Computed values

A15 Mo3Sn in Pm-3n, Lu substituting for Mo, 1 in 24
functional: r2SCAN
energy of substitution: -0.1 eV

GaCoMnTa in F-43m, Ni<sub>Co</sub>, 1 of 8 replaced
functional: PBEsol
energy of substitution: 0.4 eV

Sn<sub>4</sub>IrRuCa<sub>2</sub> in Amm2, Cu<sub>Ir</sub>, 1 of 4 replaced
functional: r2SCAN
energy of substitution: 1.0 eV

La6GeTe3S2 in C2/m, I substituting for Te (site 2 of 2), 1 in 9
functional: HSE06
energy of substitution: 0.9 eV

Bi<sub>2</sub>FeMgO<sub>6</sub> in R3, As<sub>Bi</sub> (site 2 of 2), 1 of 8 replaced
functional: r2SCAN
remark: doubtful: the cells may differ in a second way, such as a distortion that only some of them made, so their differences needn't come from the stated change
energy of substitution: 0.3 eV

Ru<sub>6</sub>GeSi<sub>5</sub> in Pmmm, Co<sub>Ru</sub> (14-fold site), 1 of 12 replaced
functional: r2SCAN
energy of substitution: 1.2 eV

Co<sub>7</sub>Hf<sub>4</sub>Ge<sub>6</sub> in Im-3m, Sb<sub>Co</sub> (6-fold site), 1 of 14 replaced
functional: LDA
remark: doubtful: it includes the strain energy of another functional's geometry
energy of substitution: 5.4 eV

Zn<sub>2</sub>Ca<sub>3</sub>Sr in P4mm, Cu<sub>Zn</sub> (next to 4 Ca and 4 Sr), 1 of 8 replaced
functional: PBEsol
energy of substitution: 0.5 eV

Ni<sub>4</sub>MnSc in F-43m, Li<sub>Ni</sub>, 1 of 16 replaced
functional: vdW-DF2
remark: doubtful: it includes the strain energy of another functional's geometry
energy of substitution: 0.3 eV

Hg<sub>4</sub>Cd<sub>3</sub>Te<sub>7</sub> in Cm, Ag<sub>Hg</sub> (site 2 of 4), 1 of 8 replaced
functional: LDA
remark: doubtful: it includes the strain energy of another functional's geometry
energy of substitution: 0.8 eV

Bi<sub>2</sub>Si<sub>3</sub>O<sub>9</sub> in P6<sub>3</sub>/m, Y<sub>Bi</sub>, 1 of 4 replaced
functional: r²SCAN+D3(BJ)
energy of substitution: -6.1 eV

C40 CrSi<sub>2</sub> in P6<sub>2</sub>22, Cu<sub>Si</sub>, 1 of 18 replaced
functional: r2SCAN
energy of substitution: 0.9 eV